r2SCAN+rVV10 predicts that the reaction Si-Si + HF → Si-F + H-Si of one molecule with one Si-Si bond in hydrogenated amorphous silicon-carbon alloy (a-SiC:H) with 42 at.% H (model composition Si40C44H60) (at one 2.49 Å bond picked for a low product, with the attacked Si bonded to 1 H, 2 C and 1 Si, and the leaving Si to 3 C and 1 Si at angles of 98°, 107° and 135° to the bond, before the molecule comes) (remark: the glass is a bond-switching model) has a net charge on the attacked Si by Bader partitioning of 2.13 e and a Bader charge on the leaving Si atom of 1.84 e.